We ran GGA-PBE on the (010) surface of orthorhombic HfGe2 (space group Cmcm, No. 63) (7.4 Å film) and found that its work function is 4.09 eV. We ran r²SCAN+rVV10 on monoclinic ZrTi5N6 (space group C2/m, No. 12) and found that its density of states within about 0.4 eV of the Fermi level is 0.419 states/eV per atom. When a freestanding sheet of orthorhombic ZrMoS4 (space group Pmma, No. 51) (1 layer) is calculated with DFT-LDA, the work function is 6.38 eV. When the (11-20) surface of trigonal Sn4C3Ge (space group P3m1, No. 156) (9.4 Å film) is calculated with GGA-PBEsol, the electron affinity is 4.41 eV.